Computed values

formula & symmetry & system & method & remark & result \\
\hline
Sb$_{2}$Sr$_{2}$Te(101) surface & I4/mmm, #139 & 4.2 Å film & DFT (r2SCAN) & - & mean distance to the closest neighbouring atom 3.050 Å; distance between the top and bottom atomic planes of the slab 2.008 Å; shortest nearest-neighbor distance 2.961 Å \\
lanthanum vanadium nitride LaVN$_{2}$ & P3$_{1}$21, #152 & (10$\bar{1}$0) slab, 16.0 Å film & PET-OMat-S (machine-learned potential) & - & γ$_{surf}$ 1.2 J/m^2 \\
intermetallic CrFe$_{4}$Rh & F$\bar{4}$3m, #216 & $\mathrm{V_{Rh}}^{×}$, 24-atom cell, from the pure elements & rSCAN & doubtful: it includes the strain energy of another functional's geometry & formation energy 4.3 eV \\
Hg4Zn3Te7 & Cm & Cu substituting for Hg (site 4 of 4), 1 in 12 & vdW-DF3-opt1 & - & calculated energy gap between occupied and unoccupied states 0.000 eV \\
V4TiNbGa4 & P4/m & - & hybrid DFT (HSE06) & - & mean atomic volume 15 A^3/atom \\
indium aluminum nitride In$_{3}$AlN$_{4}$ & Pc, #7 & $\mathrm{P_{N}}$ (site 4 of 4), 1 in 16 & r2SCANh & - & calculated maximum gap around the Fermi energy 1.250 eV; calculated energy gap between occupied and unoccupied states 1.250 eV \\
lithium strontium chromium fluoride LiSrCrF$_{6}$ & P312, #149 & $\mathrm{F_{i}}^{×}$, 27-atom cell & hybrid DFT (HSE06) & - & calculated energy gap between occupied and unoccupied states 2.962 eV; M$_{tot}$ per cell 8 Bohr magnetons; maximum local spin moment 2.861 Bohr magnetons \\
FeCo3N4 & P-43m & - & TM & - & mean atomic volume 9 A^3/atom \\
Ni3In & Pm-3m & Ru substituting for In, 25% Ru & DFT (r2SCAN) & - & near-Fermi-level density of states (DOS, window half-width ≈ 0.4 eV) 0.759 states/eV per atom; electron spin polarization in an energy window around E$_{F}$ -37.41 %; M$_{tot}$ per cell 6.851 Bohr magnetons; maximum local spin moment 1.492 Bohr magnetons \\
intermetallic Ca$_{3}$PtGa$_{3}$Sn$_{2}$(10$\bar{1}$0) surface & P$\bar{6}$2m, #189 & 18.7 Å film & DFT-PBEsol & - & γ$_{surf}$ 0.8 J/m^2 \\
Al$_{6}$P$_{5}$Sb(100) surface & C2, #5 & 11.8 Å film & DFT (r2SCAN) & - & IP 5.5 eV \\
intermetallic RhCoZnAl(110) surface & F$\bar{4}$3m, #216 & 6.2 Å film & DFT (LDA) & - & work function 4.8 eV \\